* Zr2Ti3Ir in No. 166, hafnium on the titanium site (Hf_Ti), site fraction 1/12: r2SCAN meta-GGA substitutional energy 0.30 eV
* Pt4AgTe8 in No. 119, selenium on the tellurium site (Se_Te) (4-fold site), site fraction 1/16: vdW-DF-C09 (remark: doubtful: it includes the strain energy of another functional's geometry) substitutional energy -0.14 eV
* InGa2PAs2 in No. 156, carbon on the phosphorus site (C_P) (site 2 of 2), site fraction 1/8: DFT (PBEsol) substitutional energy 2.95 eV
* SnSiGe2 in No. 26, lead on the tin site (Pb_Sn) (site 1 of 2), site fraction 1/8: r2SCAN meta-GGA substitutional energy 0.52 eV
* Pd3NiSi4 in No. 6, germanium on the silicon site (Ge_Si) (site 2 of 4), site fraction 1/16: DFT-LDA (remark: doubtful: it includes the strain energy of another functional's geometry) substitutional energy 0.36 eV
* 2H-WSe2, chromium on the tungsten site (Cr_W), site fraction 1/8: DFT (PBEsol) (remark: doubtful: it includes the strain energy of another functional's geometry) substitutional energy 0.45 eV
* Ca3SiO5 in P63mc, Ge substituting for Si, 1 in 4: MACE-MPA-0+D3(BJ) (machine-learned potential) substitutional energy 3.51 eV
* V4Al5 in No. 139, tungsten on the vanadium site (W_V), site fraction 1/12: DFT (PBEsol) substitutional energy 0.43 eV